Computed values

crystal & symmetry & system & theory & result & measured \\
\hline
NiCoRuCu & F$\bar{4}$3m & - & GGA-PBEsol & cell parameter a 5.721 Å; D$_{calc}$ 10.01 g cm⁻³; average nearest-neighbor distance 2.477 Å & - \\
TiCs$_{2}$F$_{6}$ & P$\bar{3}$m1 & -2.4% uniaxial strain along [1-100] & r2SCAN meta-GGA & cell parameter a 6.108 Å; unit cell dimension c 4.997 Å; D$_{calc}$ 4.326 g cm⁻³; average nearest-neighbor distance 2.151 Å; shortest center-to-vertex distance in the F coordination polyhedron 1.881 Å; longest F bond length in the first coordination shell 1.884 Å & unstrained TiCs2F6 (P-3m1): density 4.1 g/cm³; unstrained TiCs2F6 (hexagonal, P-3m1): a = 6.15, c = 4.96 Å (X-ray diffraction) \\
WNb & Cmmm & at 9 GPa & GGA-PBE & cell parameter a 3.191 Å; lattice constant b 4.501 Å; unit cell dimension c 4.549 Å; D$_{calc}$ 14.06 g cm⁻³; average nearest-neighbor distance 2.759 Å; shortest center-to-vertex distance in the Nb coordination polyhedron 2.759 Å & - \\
BaSr2Sn3O6 & C2 & -3.6% biaxial strain in the (001) plane & r2SCAN meta-GGA & cell parameter a 9.551 Å; lattice constant b 5.643 Å; unit cell dimension c 7.481 Å; D$_{calc}$ 6.301 g cm⁻³; average nearest-neighbor distance 2.188 Å; shortest center-to-vertex distance in the O coordination polyhedron 2.034 Å & - \\
MnCr$_{3}$Zn$_{2}$O$_{8}$ & C2/m & - & PBE+U & cell parameter a 10.31 Å; lattice constant b 6.044 Å; unit cell dimension c 6.083 Å; conventional-cell β 126.1 deg & - \\
Pt$_{3}$TiS$_{6}$Se$_{2}$ & P3m1 & - & PBE+D3(BJ) & cell parameter a 3.580 Å; unit cell dimension c 20.00 Å; D$_{calc}$ 7.357 g cm⁻³; average nearest-neighbor distance 2.428 Å; shortest center-to-vertex distance in the Se coordination polyhedron 2.473 Å; longest Se bond length in the first coordination shell 2.479 Å & - \\
MoN & P6$_{3}$/mmc & +1% biaxial strain in the (0001) plane & DFT-LDA & cell parameter a 2.846 Å; unit cell dimension c 11.16 Å; D$_{calc}$ 9.325 g cm⁻³; average nearest-neighbor distance 2.142 Å; shortest center-to-vertex distance in the Mo coordination polyhedron 2.127 Å; longest Mo bond length in the first coordination shell 2.185 Å & unstrained MoN (hexagonal): density 9.18 g/cm³ (theoretical density) \\
In$_{8}$CuAu & C222 & -1.5% biaxial strain in the (001) plane & GGA-PBEsol & cell parameter a 6.099 Å; lattice constant b 11.75 Å; unit cell dimension c 6.378 Å; D$_{calc}$ 8.565 g cm⁻³; average nearest-neighbor distance 2.718 Å; shortest center-to-vertex distance in the Cu coordination polyhedron 2.692 Å & - \\
GaAl2B2N5 & R3m & - & GGA-PBE & cell parameter a 2.940 Å; unit cell dimension c 36.07 Å; D$_{calc}$ 3.974 g cm⁻³; average nearest-neighbor distance 1.713 Å; shortest center-to-vertex distance in the B coordination polyhedron 1.522 Å; longest B bond length in the first coordination shell 1.528 Å & - \\
MoTi$_{3}$Si$_{3}$Ge & Pm & -1% biaxial strain in the (001) plane & GGA-PBEsol & cell parameter a 4.402 Å; lattice constant b 3.457 Å; unit cell dimension c 7.605 Å; D$_{calc}$ 5.689 g cm⁻³; average nearest-neighbor distance 2.552 Å; shortest center-to-vertex distance in the Ti coordination polyhedron 2.512 Å & - \\
LiNaB$_{2}$O$_{4}$ & I$\bar{4}$ & at 1.5 GPa & GGA-PBE & cell parameter a 4.464 Å; unit cell dimension c 19.36 Å; D$_{calc}$ 2.983 g cm⁻³; average nearest-neighbor distance 1.652 Å; shortest center-to-vertex distance in the Na coordination polyhedron 2.176 Å; longest Na bond length in the first coordination shell 2.201 Å & - \\
SnGe$_{2}$Si$_{2}$ & R3m & -1.2% biaxial strain in the (0001) plane & GGA-PBE & cell parameter a 4.024 Å; unit cell dimension c 51.47 Å; D$_{calc}$ 4.419 g cm⁻³; average nearest-neighbor distance 2.471 Å; shortest center-to-vertex distance in the Sn coordination polyhedron 2.602 Å; longest Sn bond length in the first coordination shell 2.744 Å & - \\
VTiO$_{4}$ & P2$_{1}$/c & - & GGA-PBEsol & cell parameter a 5.399 Å; lattice constant b 4.564 Å; unit cell dimension c 5.395 Å; D$_{calc}$ 4.503 g cm⁻³; average nearest-neighbor distance 1.905 Å; conventional-cell β 115.4 deg & - \\
NbTaP$_{2}$ & Cm & at 12 GPa & GGA-PBE & cell parameter a 11.62 Å; lattice constant b 3.285 Å; unit cell dimension c 6.591 Å; D$_{calc}$ 9.243 g cm⁻³; average nearest-neighbor distance 2.491 Å; shortest center-to-vertex distance in the Nb coordination polyhedron 2.488 Å & - \\
ScPb2SbO6 & P4/mmm & - & r2SCAN meta-GGA & cell parameter a 5.731 Å; unit cell dimension c 4.073 Å; D$_{calc}$ 8.405 g cm⁻³; average nearest-neighbor distance 2.157 Å; shortest center-to-vertex distance in the Sc coordination polyhedron 2.036 Å; longest Sc bond length in the first coordination shell 2.107 Å & - \\
MoTaTe$_{4}$ & P$\bar{6}$m2 & - & rev-vdW-DF2 & cell parameter a 3.606 Å; unit cell dimension c 13.89 Å; D$_{calc}$ 8.357 g cm⁻³; average nearest-neighbor distance 2.768 Å & - \\